With LDA (VWN), we obtain for a sheet of CdZnBr4 a calculated electronic band gap of 3.24 eV.

With revPBE, we obtain for SnSiO4 (P2_1/c, no. 14) (+2.4% biaxial strain in the (001) plane) a calculated electronic band gap of 2.06 eV.